crystal; space group; system; method; remark; isotropic ¹³C hyperfine coupling a [MHz]; axial ¹³C hyperfine coupling b (A∥ = a + 2b) [MHz]
4H-SiC; P63mc; interstitial C next to interstitial N, 4H polytype, charge 0, spin 1/2, about C1 symmetry, nucleus: C with 1 C at 1.43 Å and 3 Si at 1.85 to 1.90 Å, 1.43 Å from the atom with the most spin; r²SCAN on HSE06 geometries; "this charge is never the stable one; in a test radical the isotropic part was over 25% off the all-electron value"; -6.80; 6.35